Simulation summary

CuPtF6 (R-3) by DFT-PBEsol => elastic constant C13 36.47 GPa, elastic constant C33 88.89 GPa, elastic constant C44 14.98 GPa, largest spin moment on one atom 0.660 μB, Poisson's ratio (Hill average) 0.324, longitudinal speed of sound in a polycrystal 3.023 km/s
Sr3Ga2O6 (I4/mmm) by DFT-PBEsol => elastic constant C13 64.41 GPa, elastic constant C33 215.6 GPa, elastic constant C44 58.60 GPa, Poisson's ratio (Hill average) 0.298
MnRu5Al4 (P4/mmm) by DFT-PBEsol => elastic constant C13 163.8 GPa, elastic constant C33 345.5 GPa, elastic constant C44 143.1 GPa, largest spin moment on one atom 2.519 μB, Poisson's ratio (Hill average) 0.274, longitudinal speed of sound in a polycrystal 6.743 km/s
V2MnRu3 (P4/mmm) by DFT-PBEsol (remark: not the ground state) => elastic constant C13 172.0 GPa, elastic constant C33 342.8 GPa, elastic constant C44 111.7 GPa, largest spin moment on one atom 3.410 μB, Poisson's ratio (Hill average) 0.309, longitudinal speed of sound in a polycrystal 6.307 km/s
HfAlC2 (P4/mmm) by DFT-PBEsol => elastic constant C13 112.0 GPa, elastic constant C33 360.8 GPa, elastic constant C44 86.16 GPa, Poisson's ratio (Hill average) 0.269, longitudinal speed of sound in a polycrystal 6.500 km/s, transverse speed of sound in a polycrystal 3.654 km/s
Co8Au (I4/mmm) by DFT-PBEsol => elastic constant C13 184.0 GPa, elastic constant C33 317.1 GPa, elastic constant C44 150.4 GPa, largest spin moment on one atom 1.694 μB, Poisson's ratio (Hill average) 0.297, longitudinal speed of sound in a polycrystal 5.784 km/s
NiCuZnAl (P4mm) by DFT-PBEsol => elastic constant C13 139.0 GPa, elastic constant C33 168.5 GPa, elastic constant C44 111.1 GPa, Poisson's ratio (Hill average) 0.342
PdGaAl (I4mm) by DFT-PBEsol => elastic constant C13 92.66 GPa, elastic constant C33 253.7 GPa, elastic constant C44 85.62 GPa, Poisson's ratio (Hill average) 0.370
Ti2Ru3Sb2 (R3m) by DFT-PBEsol => elastic constant C13 129.9 GPa, elastic constant C33 312.2 GPa, elastic constant C44 82.79 GPa, Poisson's ratio (Hill average) 0.301, longitudinal speed of sound in a polycrystal 5.849 km/s, transverse speed of sound in a polycrystal 3.118 km/s
Rb2CuAuCl6 (I4/mmm) by DFT-PBEsol => elastic constant C13 7.23 GPa, elastic constant C33 37.37 GPa, elastic constant C44 3.92 GPa, Poisson's ratio (Hill average) 0.327, longitudinal speed of sound in a polycrystal 2.667 km/s, transverse speed of sound in a polycrystal 1.351 km/s
Na4InBr5 (I4/m) by DFT-PBEsol => elastic constant C13 9.04 GPa, elastic constant C33 44.47 GPa, elastic constant C44 6.51 GPa, Poisson's ratio (Hill average) 0.296, longitudinal speed of sound in a polycrystal 3.090 km/s, transverse speed of sound in a polycrystal 1.663 km/s
CoPt3Ni4 (P4/mmm) by DFT-PBEsol => elastic constant C13 202.0 GPa, elastic constant C33 300.5 GPa, elastic constant C44 140.4 GPa, largest spin moment on one atom 1.853 μB, Poisson's ratio (Hill average) 0.315
BaHfV2O8 (P-3m1) by DFT-r2SCAN => elastic constant C13 37.73 GPa, elastic constant C33 98.93 GPa, elastic constant C44 28.50 GPa, Poisson's ratio (Hill average) 0.310
BaMgBiF (P4/nmm) by DFT-PBEsol => elastic constant C13 28.90 GPa, elastic constant C33 45.06 GPa, elastic constant C44 28.61 GPa, Poisson's ratio (Hill average) 0.251, longitudinal speed of sound in a polycrystal 3.377 km/s, transverse speed of sound in a polycrystal 1.946 km/s
MoRhPt (I4mm) by DFT-PBEsol => elastic constant C13 210.7 GPa, elastic constant C33 451.9 GPa, elastic constant C44 158.8 GPa, Poisson's ratio (Hill average) 0.288, longitudinal speed of sound in a polycrystal 5.603 km/s, transverse speed of sound in a polycrystal 3.055 km/s
YBiO2I2 (P4mm) by BEEF-vdW => elastic constant C13 6.35 GPa, elastic constant C33 17.24 GPa, elastic constant C44 4.87 GPa, Poisson's ratio (Hill average) 0.248
MnFe6Ge6 (P6/mmm) by DFT-PBEsol => elastic constant C13 102.0 GPa, elastic constant C33 336.4 GPa, elastic constant C44 68.11 GPa, largest spin moment on one atom 3.637 μB, Poisson's ratio (Hill average) 0.300, longitudinal speed of sound in a polycrystal 5.888 km/s
TaMoN (R3m) by DFT-PBEsol => elastic constant C13 248.1 GPa, elastic constant C33 463.2 GPa, elastic constant C44 72.17 GPa, Poisson's ratio (Hill average) 0.373, longitudinal speed of sound in a polycrystal 5.661 km/s, transverse speed of sound in a polycrystal 2.548 km/s
FrK2F3 (P-3m1) by HSE12s => elastic constant C13 22.54 GPa, elastic constant C33 45.47 GPa, elastic constant C44 17.86 GPa, Poisson's ratio (Hill average) 0.290
Na2Li2PbSb2 (R-3m) by DFT-PBEsol => elastic constant C13 15.39 GPa, elastic constant C33 52.43 GPa, elastic constant C44 17.92 GPa, Poisson's ratio (Hill average) 0.223, longitudinal speed of sound in a polycrystal 3.399 km/s, transverse speed of sound in a polycrystal 2.029 km/s
Sr2CoCuP2 (P-6m2) by DFT-PBEsol => elastic constant C13 47.61 GPa, elastic constant C33 116.6 GPa, elastic constant C44 40.70 GPa, Poisson's ratio (Hill average) 0.267, longitudinal speed of sound in a polycrystal 5.173 km/s, transverse speed of sound in a polycrystal 2.915 km/s
Mg3BN3 (magnesium boronitride) (P63/m) by DFT-PBEsol => elastic constant C13 91.42 GPa, elastic constant C33 194.3 GPa, elastic constant C44 92.40 GPa, Poisson's ratio (Hill average) 0.230, longitudinal speed of sound in a polycrystal 9.407 km/s, transverse speed of sound in a polycrystal 5.573 km/s
Cs2ThI6 (P-3m1) by DFT-PBEsol => elastic constant C13 4.60 GPa, elastic constant C33 15.90 GPa, elastic constant C44 1.14 GPa, Poisson's ratio (Hill average) 0.347
Ca2PbBr6 (P-31m) by DFT-PBEsol => elastic constant C13 21.93 GPa, elastic constant C33 31.14 GPa, elastic constant C44 13.60 GPa, Poisson's ratio (Hill average) 0.341, longitudinal speed of sound in a polycrystal 3.038 km/s, transverse speed of sound in a polycrystal 1.494 km/s